## indium gallium oxide (amorphous, 1 In per 2 Ga), O atom (bonded to 1 In and 2 Ga; 3.84 Å from the defect) at an O vacancy holding one H (charge +1; as H on metal; the missing O was bonded to 2 Ga; nearest metals Ga at 1.8 Å, Ga at 2.0 Å, Ga at 2.7 Å, In at 3.3 Å and In at 3.6 Å)
HSE06 on r2SCAN geometries results
remark: such values missed their lab check; a learned potential made the glass
¹⁷O quadrupolar coupling constant C_Q: 5.38 MHz

## amorphous In-Ga oxide (In:Ga = 1:5), O atom (bonded to 3 Ga; 2.82 Å from the defect) at an O vacancy holding two H (charge +2; as one H on metal and a hydroxyl; the missing O was bonded to 3 Ga; nearest metals Ga at 1.8 Å, Ga at 2.1 Å, Ga at 2.1 Å, Ga at 3.1 Å and Ga at 3.6 Å)
r2SCAN results
remark: such values missed their lab check; a learned potential made the glass
¹⁷O quadrupolar coupling constant C_Q: 5.67 MHz
electric field gradient asymmetry parameter: 0.25

## amorphous In-Zn oxide (In:Zn = 1:2), O atom (bonded to 2 In and 1 Zn; 3.20 Å from the defect) at an O vacancy (charge 0; the missing O was bonded to 1 In and 3 Zn; nearest metals Zn at 1.7 Å, In at 2.4 Å, Zn at 2.4 Å, Zn at 2.7 Å and Zn at 3.0 Å)
HSE06 on r2SCAN geometries results
remark: such values missed their lab check; a learned potential made the glass
¹⁷O quadrupolar coupling constant C_Q: 5.27 MHz

## indium gallium oxide (amorphous, 3 In per 1 Ga), O atom (bonded to 2 In and 1 Ga at 1.85 to 2.33 Å), defect-free, quenched sample 7
r2SCAN with semicore states results
remark: such values missed their lab check; a learned potential made the glass
¹⁷O quadrupolar coupling constant C_Q: 5.37 MHz

## indium gallium oxide (amorphous, 2 In per 1 Ga), O atom (bonded to 3 In at 2.06 to 2.15 Å), defect-free, quenched sample 6
r2SCAN with semicore states results
remark: such values missed their lab check; a learned potential made the glass
¹⁷O quadrupolar coupling constant C_Q: 3.73 MHz

## gallium zinc oxide (amorphous, 1 Ga per 1 Zn), O atom (neighbours Ga at 1.82 Å (which has 4 O), Zn at 2.01 Å (3 O), Zn at 2.07 Å (4 O), Ga at 2.10 Å (5 O); 2.61 Å from the defect) at an O vacancy with one H 2.2 Å away (charge -1; as H on metal; the missing O was bonded to 1 Ga and 3 Zn; the metals nearest to the vacant site are Zn at 1.5 Å, Zn at 1.9 Å, Zn at 2.1 Å, Ga at 2.3 Å and Ga at 3.4 Å)
LAK on r2SCAN geometries results
remark: such values missed their lab check; a learned potential made the glass; the structure isn't a minimum in HSE06; metals trap two of the electrons
¹⁷O quadrupolar coupling constant C_Q: -3.65 MHz
electric field gradient asymmetry parameter: 0.05

## gallium zinc oxide (amorphous, 5 Ga per 1 Zn), O atom (bonded to 3 Ga; to 2 Ga without the defect; 2.82 Å from the defect) at an O vacancy holding one H (charge +1; as H on metal; the missing O was bonded to 3 Ga; nearest metals Ga at 1.6 Å, Ga at 1.9 Å, Ga at 3.0 Å, Ga at 3.2 Å and Ga at 3.6 Å)
LAK on r2SCAN geometries results
remark: such values missed their lab check; a learned potential made the glass; includes a lasting rearrangement of the glass
¹⁷O quadrupolar coupling constant C_Q: 6.21 MHz

## amorphous In-Ga-Zn-O (In:Ga:Zn = 3:2:1), O atom (bonded to 1 In and 2 Ga; 3.82 Å from the defect) at interstitial H (charge -1; as a hydroxyl; nearest metals Zn at 2.4 Å, Ga at 2.4 Å, Ga at 2.5 Å, Ga at 2.7 Å and In at 2.9 Å)
LAK on r2SCAN geometries results
remark: such values missed their lab check; a learned potential made the glass; metals trap two of the electrons, and in HSE06 such forms are almost never as stable as charge +1; includes a lasting rearrangement of the glass
¹⁷O quadrupolar coupling constant C_Q: 5.03 MHz

## gallium zinc oxide (amorphous, 2 Ga per 1 Zn), O atom (of a hydroxyl; neighbours Ga at 1.89 Å (which has 4 O), Zn at 2.15 Å (4 O), Zn at 2.15 Å (5 O); H at 0.977 Å; 0.98 Å from the defect) at interstitial H (charge +1; as a hydroxyl; nearest metals Ga at 2.3 Å, Zn at 2.6 Å, Zn at 2.6 Å, Ga at 3.1 Å and Zn at 3.1 Å)
LAK on r2SCAN geometries results
remark: such values missed their lab check; a learned potential made the glass
¹⁷O quadrupolar coupling constant C_Q: -6.44 MHz
electric field gradient asymmetry parameter: 0.74

## amorphous In-Ga-Zn-O (In:Ga:Zn = 2:3:1), O atom (bonded to 1 In and 2 Ga; 3.55 Å from the defect) at interstitial H (charge -1; as a hydroxyl; nearest metals Zn at 2.4 Å, Zn at 2.5 Å, In at 2.6 Å, Ga at 2.9 Å and Ga at 3.3 Å)
r2SCAN results
remark: such values missed their lab check; a learned potential made the glass; metals trap two of the electrons, and in HSE06 such forms are almost never as stable as charge +1; includes a lasting rearrangement of the glass
¹⁷O quadrupolar coupling constant C_Q: 4.42 MHz
electric field gradient asymmetry parameter: 0.69

## amorphous In-Ga-Zn oxide (In:Ga:Zn = 2:1:2), O atom (bonded to 3 In and 1 Zn; 3.71 Å from the defect) at an O vacancy holding two H (charge 0; as two H on metals; the missing O was bonded to 3 In and 1 Zn; nearest metals In at 2.0 Å, Zn at 2.1 Å, In at 2.2 Å, In at 2.3 Å and Zn at 3.6 Å)
r2SCAN results
remark: such values missed their lab check; a learned potential made the glass
¹⁷O quadrupolar coupling constant C_Q: 2.15 MHz
electric field gradient asymmetry parameter: 0.23

## indium gallium oxide (amorphous, 1 In per 1 Ga), O atom (bonded to 1 In and 2 Ga; 3.63 Å from the defect) at interstitial H (charge +1; as a hydroxyl; nearest metals Ga at 2.4 Å, Ga at 2.7 Å, In at 2.8 Å, In at 2.8 Å and In at 2.8 Å)
HSE06 on r2SCAN geometries results
remark: such values missed their lab check; a learned potential made the glass
¹⁷O quadrupolar coupling constant C_Q: 4.18 MHz

## a-InGaZnO₄ model prepared by cooling at 270 K/ps, O atom (bonded to 1 In and 2 Ga; 3.25 Å from the defect) at an O vacancy with one H 2.3 Å away (charge -1; as H on metal; the missing O was bonded to 2 In and 2 Zn; the metals nearest to the vacant site are Zn at 1.6 Å, In at 1.8 Å, Zn at 1.9 Å, In at 2.3 Å and Ga at 3.4 Å)
HSE06 on r2SCAN geometries results
remark: such values missed their lab check; a learned potential made the glass; it may ionize in a larger cell; metals trap two of the electrons, and in HSE06 such forms are almost never as stable as charge +1
¹⁷O quadrupolar coupling constant C_Q: 4.69 MHz

## indium zinc oxide (amorphous, 2 In per 1 Zn), O atom (neighbours Zn at 1.92 Å (which has 4 O), In at 2.05 Å (5 O), In at 2.07 Å (6 O); 3.07 Å from the defect) at interstitial H (charge -1; as H on metal; nearest metals In at 1.8 Å, In at 2.0 Å, Zn at 2.9 Å, Zn at 3.1 Å and In at 3.4 Å)
LAK on r2SCAN geometries results
remark: such values missed their lab check; a learned potential made the glass; usually not the lowest form at this charge
¹⁷O quadrupolar coupling constant C_Q: 4.48 MHz
electric field gradient asymmetry parameter: 0.59

## amorphous In-Ga-Zn-O (In:Ga:Zn = 1:4:1), O atom (bonded to 2 In and 1 Ga; 2.98 Å from the defect) at an O vacancy holding two H (charge +2; as one H on metal and a hydroxyl; the missing O was bonded to 1 In, 1 Ga and 1 Zn; nearest metals Ga at 2.0 Å, In at 2.2 Å, Zn at 2.2 Å, Ga at 3.2 Å and Ga at 3.8 Å)
LAK on r2SCAN geometries results
remark: such values missed their lab check; a learned potential made the glass
¹⁷O quadrupolar coupling constant C_Q: 6.08 MHz